DFT results

## Mo(110) on ZrO2-ended BaZrO3(001) (cubic perovskite structure)
r2SCAN+rVV10 with HSE06 band edges results
Schottky barrier height for electrons: 1.06 eV

## P-4m2 AlGaAs2(100) [zincblende (110)] on I-42d ZnSnAs2(110)
r2SCAN+rVV10 results
remark: not checked against measurements
valence band step from ZnSnAs$_{2}$ to AlGaAs$_{2}$: -0.41 eV
conduction band step from ZnSnAs$_{2}$ to AlGaAs$_{2}$: 0.69 eV

## Pt dopant on the interfacial Sc site of the ScSi(010)/Si(001) contact, 1.69×10¹⁴ atoms/cm²
HSE06 hybrid DFT results
remark: another sort of site lies lower; the Fermi level reaches a band edge; an idealized interface; the same calculation in r2SCAN failed its lab check
n-type SBH modulation by the interfacial dopant, relative to the undoped contact: 0.16 eV

## Fm-3m ZrO2(110), distorted by relaxation, on Pm-3m NiAl(110)
r2SCAN+rVV10 results
remark: it rests on a soft mode; an idealized interface; this method failed its lab check
reciprocal of the relaxed-ion interface capacitance per unit area: 1.0 m²/F
excess equivalent oxide thickness Δt$_{eq}$ with ions relaxed in the field: 0.4 angstrom

## Si(110) covered by VB
r2SCAN meta-GGA results
interfacial energy: 1.52 J/m^2

## a-Zr$_{0.8}$Si$_{0.2}$O$_{2}$/4H-SiC insulator-semiconductor interface
r2SCAN meta-GGA results
remark: a learned potential made the glass
gate insulator density ρ$_{ins}$: 4.483 g/cm^3
ion-clamped dielectric constant of the insulator: 3.846

## β-Al0.75Ga1.25O3/β-Ga2O3 on β-Al0.75Ga1.25O3(−201)
a dielectric-dependent hybrid + SOC results
remark: this method failed a lab check: barrier for holes
valence band step from β-Ga$_{2}$O$_{3}$ to β-Al$_{0.75}$Ga$_{1.25}$O$_{3}$: -0.139 eV

## rhombohedral CuInO$_{2}$(01$\bar{1}$2) covered by hexagonal CdS(10$\bar{1}$0)
r2SCAN+rVV10 results
work of interfacial separation: 0.65 J/m^2
shortest interatomic distance across the interface: 2.32 angstrom
interface dipole: 0.38 eV

## Si(001) covered by C$_{49}$-TiSi$_{2}$
r2SCAN with HSE06 band edges results
remark: this method failed its lab check
Schottky barrier height for electrons: 0.53 eV
Schottky barrier height for holes: 0.59 eV

## hexagonal SrAgP(10$\bar{1}$0) covered by monoclinic Pt$_{6}$Si$_{5}$(001)
r2SCAN+rVV10 results
remark: this method failed a lab check: work of separation
work of interfacial separation: 1.56 J/m^2

## interface of In$_{0.1875}$Al$_{0.625}$Ga$_{0.1875}$N with Al$_{x}$Ga$_{1-x}$N (x = 0.5625), pseudomorphic on GaN(0001)
HSE06 + SOC results
remark: this method failed a lab check: barrier for holes
valence band step from Al$_{0.5625}$Ga$_{0.4375}$N to In$_{0.1875}$Al$_{0.625}$Ga$_{0.1875}$N: 0.057 eV

## interface of AlP with GaAs$_{1-x}$P$_{x}$ (x = 0.625), pseudomorphic on AlP(001)
HSE06 + SOC results
conduction band step from AlP to GaAs$_{0.375}$P$_{0.625}$: 0.597 eV
valence band step from GaAs$_{0.375}$P$_{0.625}$ to AlP: -0.898 eV
calculated E$_{g}$(AlP): 2.250 eV
calculated E$_{g}$(GaAs$_{0.375}$P$_{0.625}$): 1.949 eV

## rhombohedral As(0001) on top of cubic BN(110)
r2SCAN+rVV10 with HSE06 band edges results
remark: this method failed a lab check: a barrier's change between two metals on one substrate
Schottky barrier height for electrons: 2.00 eV
Schottky barrier height for holes: 3.79 eV

## Pm-3m YAg(111) on P-3m1 Sb2Te(0001)
r2SCAN+rVV10 results
work of interfacial separation: 2.70 J/m^2
shortest interatomic distance across the interface: 2.96 angstrom
Φ(YAg) − Φ(Sb$_{2}$Te): -1.82 eV

## ZnS(110) covered by Nb$_{6}$C$_{5}$
r2SCAN with HSE06 band edges results
remark: this method failed its lab check
Schottky barrier height for electrons: 1.16 eV
Schottky barrier height for holes: 2.20 eV

## ZnO(0001) covered by Ca$_{2}$N
r2SCAN with HSE06 band edges results
remark: this method failed its lab check
Schottky barrier height for electrons: -0.38 eV
Schottky barrier height for holes: 2.88 eV